Calculated properties

PBEsol on HSE06 geometries gives the indium–indium complex (In_Si–In_Si) in diamond cubic Si (charge -1, spin 1/2, about D3d symmetry, nucleus: In with 3 Si at 2.51 Å and 1 In at 2.78 Å, part of the defect and with the most spin, mean of 2 alike) a net spin on the atom (in its Voronoi cell) of 0.199 electrons.
PBEsol on HSE06 geometries predicts that the phosphorus–vacancy complex (P_C–Vac_C) in 4H-CSi (4H polytype, charge +2, spin 1/2, on the quasi-cubic site of C and the quasi-cubic site of C, about C1 symmetry, nucleus: Si with 3 C at 1.87 to 1.91 Å and 1 Si at 2.63 Å, 3.31 Å from the atom with the most spin) has a net spin on the atom (in its Voronoi cell) of 0.079 electrons.
HSE06 predicts that an iron-for-silicon substitution (Fe_Si) in β-N4Si3 (charge -2, spin 2, about Cs symmetry, nucleus: Si with 4 N at 1.65 to 1.75 Å, 2.99 Å from the atom with the most spin) has a net spin on the atom (in its Voronoi cell) of 0.008 electrons, a net p spin on the atom (in its PAW sphere) of 0.002 electrons and a net d spin on the atom (in its PAW sphere) of 0.003 electrons.
HSE06 predicts that the yttrium–vacancy complex (Y_Hf–Vac_O) in monoclinic HfO2 (charge 0, spin 1/2, on the O site with 3 Hf at a mean 2.08 Å, about C1 symmetry, nucleus: Hf with 6 O at 2.04 to 2.23 Å, 3.45 Å from the atom with the most spin) has a net spin on the atom (in its Voronoi cell) of 0.208 electrons, a net s spin on the atom (in its PAW sphere) of 0.003 electrons, a net p spin on the atom (in its PAW sphere) of 0.006 electrons and a net d spin on the atom (in its PAW sphere) of 0.090 electrons.